Simulation summary

Task: estimate the r²SCAN+SOC result for a V_Si⁰ center (site 2 of 3) in trigonal Ta4MoSi3C8 (space group P3m1) (supercell size: 48 atoms).
Answer: DOS near E_F (about ±0.4 eV) 0.357 states/eV per atom

Q: What does r²SCAN+SOC give for a Sn_Ti center in trigonal TiPdTe4 (space group P-3m1) (1/4 substitution)?
A: The DOS near E_F (about ±0.4 eV) is 0.391 states/eV per atom.

Task: estimate the vdW-DF3-opt2 result for VRh (space group P4/mmm).
Answer: DOS near E_F (about ±0.4 eV) 1.109 states/eV per atom

Task: estimate the HSEsol result for Pb substituting for V in VPd3 (space group Pm-3m) (25% Pb) (remark: not the ground state).
Answer: DOS near E_F (about ±0.4 eV) 0.470 states/eV per atom, DOS spin polarization near E_F 42.87 %, total spin magnetic moment of the cell 5.679 μ_B and maximum local spin moment 2.038 μ_B